## monoclinic Mg1 N4 Sc1 Ta2 (space group P2/m)
r2SCAN results
permittivity at 633 nm (ε1): -2.3
permittivity at 633 nm (ε2): 5.0

## hexagonal Ir1 La3 Rh2 Sn3 (space group P-62m)
r2SCAN results
permittivity at 633 nm (ε1): 7.4
permittivity at 633 nm (ε2): 18